gaseous RuCl2(CO)3⁻, doublet, anion of: tricarbonyldichlororuthenium; ωB97X-D3(BJ); largest angle subtended at Ru by C and Cl: 165 °; angle subtended at Ru by two Cl atoms: 91 °